First-principles data

Compound & Space group & Method & Remark & Site magnetic moment (max.) [Bohr magnetons] & Saturation magnetization [T] & E(lowest non-FM order) − E(FM) [meV per magnetic atom] & experiment \\
\hline
NdFeO3 & Pnma & r2SCAN & 4f moments left out & 3.80 & 0.00 & -300 & ordered moment 4.57 μB (for Fe, 43 K), saturation magnetisation 0.00616 T (orthoferrite, weak net moment of canted antiferromagnet) \\